DFT results

orthorhombic Pt5Ag3 [Amm2, no. 38] by r2SCAN -> nearest neighbours (Pt–Ag) 2.73 Å, nearest neighbours (Pt–Pt) 2.74 Å, nearest neighbours (Ag–Ag) 2.78 Å
Hf2ZrIr3 [Cmmm] by r2SCAN -> nearest neighbours (Hf–Ir) 2.78 Å, nearest neighbours (Zr–Ir) 2.82 Å
rhombohedral BaIn2As2O7 [R32, no. 155] by r2SCAN -> nearest neighbours (As–O) 1.78 Å, nearest neighbours (In–O) 1.96 Å, nearest neighbours (Ba–O) 2.76 Å
monoclinic C11H11FO2 [P2_1, no. 4] by r2SCAN+rVV10 -> nearest neighbours (C–H) 1.08 Å, nearest neighbours (C–F) 1.36 Å, nearest neighbours (C–O) 1.37 Å, nearest neighbours (C–C) 1.38 Å